Calculated properties

Within DFT-r2SCAN, Ti4TaW13 (space group #8) (middle pair) is found to have a shortest Ta···Ta pair distance d_min of 3.183 Å.
Within DFT-r2SCAN, TaIr8Al27 (space group #8) (close pair) is found to have a shortest Ta···Ta pair distance d_min of 3.943 Å.